According to DFT-PBEsol, SrWO$_{4}$ (strontium tungsten oxide) (space group Cmc2$_{1}$, no. 36) has an energy per atom referenced to the I41/a structure of 55.14 meV atom⁻¹.